Simulation summary

With r2SCAN, we obtain for an In atom (bonded to 5 O; 2.57 Å from the defect) at interstitial H (charge +1; as a hydroxyl; nearest metals In at 2.6 Å, Ga at 2.7 Å, Zn at 2.7 Å, Zn at 2.8 Å and Ga at 3.0 Å) in amorphous InGaZnO4 (remark: not checked against measurements; a learned potential made the glass; without the cell's charged background, about 0.2 eV higher per unit of positive charge; with the core hole its sign may differ) an initial-state In 1s core-level binding energy shift relative to the In average in the defect-free film of 0.30 eV and a defect-induced initial-state shift in the In 1s binding energy of the same atom of 0.04 eV.